Calculated properties

Crystal & System & Theory & Remark & log10 of the reactive sticking coefficient at 300 °C, neglecting site blocking by the layer \\
\hline
*Si$_2$H$_6$ → *SiH$_3$SiH$_2$ + *H on Mo(110) predosed with fluorine to 7.1 atoms nm⁻² & 1.12 nm² cell & harmonic transition-state theory on RPBE//rev-vdW-DF2 & the barrier may be far too high, as the path may not begin at the reactant's lowest pose; the layer rearranges into a higher form than its reference, and a lower one may exist & 0.0 \\
reaction Ru(EtCp)(dmpd)* → Ru(CH3C(CH)CHC(CH2)CH3)(EtCp)* + H* on Ru(0001) precovered with 1.3 dmpd per nm² & 1.59 nm² cell, dmpd: 2,4-dimethylpentadienyl & harmonic transition-state theory on rev-vdW-DF2 & this method missed its lab check on clean surfaces' barriers; any barrier to entering the layer is left out; may be too fast, as any rise to the separated fragments isn't counted & -0.1 \\